DFT results

Formula  Space group  Case  Functional  Remark  Result
MgScRhPt  F-43m  -  PET-MAD-S 1.6 (machine-learned potential)  without LO-TO splitting  ω_max(Γ) 296 cm^-1
A15 triniobium tin  Pm-3n  Y at the Nb position, on 1 of 24 sublattice sites  r2SCAN meta-GGA  -  substitution energy 0.9 eV
YScO4(010) surface  Cm  slab thickness = 3.5 Å  MACE-MPA-0 (machine-learned potential)  -  γ_surf 1.0 J/m²
Co3Cu2Al2  R3m  -  DFT (PBEsol)  -  total magnetic moment per atom 0.6 μB/atom
SrSiAs2  -  slab model of the (110) surface, ≈10-Å-thick layer with the outermost As substituted by P, indices in the ordered crystal's lattice basis  WC  -  EA 2.8 eV
PuRh3  Pm-3m  (111) surface, 6.8 Å film  SCAN+rVV10  doubtful: it includes the strain energy of another functional's geometry  γ_surf 2.3 J/m²
SrCa3Zn2  P4mm  neutral Sr-site vacancy, relative to the pure elements, supercell of 24 atoms  DFT (PBEsol)  -  formation energy 1.5 eV
Pb2CdS3  Immm  -  GW (G0W0 from HSE06)  -  theoretical largest energy gap near the Fermi level 1.435 eV; theoretical ε(lowest unoccupied) − ε(highest occupied) 1.435 eV
U3FePt2Ga3  P-6  -  PET-OMat-S (machine-learned potential)  -  mean atomic volume 18 A^3/atom
Sc3PtGa2Al3  P-62m  neutral Sc-on-Al antisite, 27-atom cell, from the pure elements  rMS-RPBEl  doubtful: it includes the strain energy of another functional's geometry  formation energy 1.3 eV
Ca2MgWN4(010) surface  Pmn21  slab thickness = 12.8 Å  HSE06 hybrid DFT  -  ionization potential 3.6 eV
Mg2GeSiO6  P21/c  -  r2SCAN meta-GGA  -  unit-cell edge length a 4.857 Å; unit-cell parameter b 5.034 Å; c-axis lattice parameter 8.564 Å